First-principles data

formula & symmetry & system & experiment & functional & remark & result \\
\hline
orthorhombic SrMn$_{2}$O$_{3}$ & Immm, orthorhombic & - & - & r2SCAN+U, at 300 K with vibrations & - & mean atomic volume at T = 300 K including lattice vibrations from r2SCAN with a Hubbard U correction 13.33 Å3/atom \\
rhombohedral ordered MgTe$_{0.5}$S$_{0.5}$ & R3m, rhombohedral & - & - & r2SCAN+rVV10 with independent particles and HSE06's gap, at 589 nm & - & double refraction at 589 nm (if that is longer than the direct-gap wavelength) 0.011; real part of the refractive index at 589 nm (provided the direct gap exceeds the photon energy) 2.27 \\
tetragonal CaY$_{4}$As$_{4}$Te & I4/m, tetragonal & - & - & r²SCAN & - & G-modulus 49.5 GPa; Young modulus 120 GPa \\
tetragonal TiOS & I4/m, tetragonal & - & - & r2SCAN+rVV10 & - & density ρ 3.53 g cm⁻³; E$_{hull}$ (compound itself excluded from the hull) 69 meV atom⁻¹; cohesive energy 5.99 eV atom⁻¹ \\
SiPS & Pnma & - & - & r²SCAN & - & mean atomic volume 26 Å3/atom \\
orthorhombic HgGeS & Cmc2$_{1}$, orthorhombic & - & - & r2SCAN+rVV10 & - & magnetic moment per atom 0.0 μ_B/atom \\
rhombohedral GaSiSe & R$\bar{3}$m, rhombohedral & - & - & r2SCAN+D4 & - & magnetic moment per atom 0.0 μ_B/atom \\
rhombohedral Zr$_{7}$I$_{6}$Br$_{8}$ & R3, rhombohedral & temperature: 900, bands: hse06, carriers: holes, doping: 19 & - & strained cells' stresses (r2SCAN) & - & longitudinal modulus used as AMSET input 37 GPa \\
(3$\bar{1}$$\bar{2}$1) rhombohedral In$_{7}$B$_{6}$Se$_{6}$ surface & R$\bar{3}$, rhombohedral & - & - & r²SCAN & perhaps lowered by a distortion & surface energy γ 0.1 J/m2 \\
rhombohedral MgMo$_{6}$O$_{12}$ & R$\bar{3}$, rhombohedral & - & - & r²SCAN & - & G-modulus 77 GPa; Young modulus 190 GPa \\
hexagonal LiHg$_{2}$ & P6$_{2}$22, hexagonal & - & - & r²SCAN & - & second-largest principal plasma energy ħω_p as a fraction of the largest 0.94; solar-weighted absorptance of a planar surface 27 %; visible light transmittance of a film 10 nm thick 23 %; −Re(ε)/Im(ε) at a wavelength of 300 nm 1.46; power reflection coefficient at 300 nm 67 %; polarization contrast in reflectance at 300 nm 3 points \\
tetragonal Mg$_{2}$Ti$_{6}$Zn & I4/mmm, tetragonal & - & - & LDA & - & enthalpy of formation 0.0 eV atom⁻¹ \\
YAl(BO3)2 & R-3 & (10-14) surface & - & r²SCAN & - & ionization potential (IP) 6.8 eV \\
rhombohedral ordered LiTa$_{0.5}$Nb$_{0.5}$IrGa & R3m, rhombohedral & - & - & r2SCAN+rVV10 & - & incompressibility 192 GPa \\
2H-molybdenum(IV) selenide & - & - & band gap 1.1 eV (n-type) & r2SCAN+D4 & - & computed bandgap energy 1.0 eV \\
tetragonal Mn$_{3}$Fe$_{2}$As$_{2}$S & I4/mmm, tetragonal & - & - & r²SCAN & - & mean atomic volume 15 Å3/atom \\
tetragonal ScZr$_{4}$Os$_{5}$ & P4/m, tetragonal & - & - & r²SCAN & - & density ρ 13.05 g cm⁻³; E$_{hull}$ (compound itself excluded from the hull) 0 meV atom⁻¹; cohesive energy 7.36 eV atom⁻¹; DOS at E$_{F}$ 0.20 per eV per atom \\
Pr2HfAs2F4 & P-3m1 & - & - & the free ion's multiplets & - & effective paramagnetic moment μ$_{eff}$ of the isolated f-electron ion at 300 K 3.6 μB \\
Cs2Pt & P63/mmc & no spin & - & r2SCAN+rVV10 & - & enthalpy of formation -0.1 eV atom⁻¹ \\
monoclinic CuTeSeBr & P2$_{1}$/c, monoclinic & - & - & r2SCAN+rVV10 & - & mean atomic volume 27 Å3/atom \\
cubic Ag$_{3}$Sn$_{2}$Si$_{3}$P$_{6}$ & I$\bar{4}$3m, cubic & - & - & HSE06 & - & computed smallest direct band-gap energy E$_{g}$,dir 0.51 eV; computed band gap with SOC 0.46 eV \\
hexagonal Dy$_{3}$NiAl$_{3}$Ge$_{2}$ & P$\bar{6}$2m, hexagonal & - & - & r²SCAN & - & density ρ 7.46 g cm⁻³; E$_{hull}$ (compound itself excluded from the hull) -25 meV atom⁻¹; DOS at E$_{F}$ 0.45 per eV per atom \\
triclinic MgGa(CN$_{2}$)$_{2}$F & P$\bar{1}$, triclinic & - & - & r2SCANh & - & mean atomic volume 12 Å3/atom \\
tetragonal CaRu$_{4}$B$_{4}$ & P4$_{2}$/n, tetragonal & - & - & PBEsol & - & magnetic moment per atom 0.0 μ_B/atom \\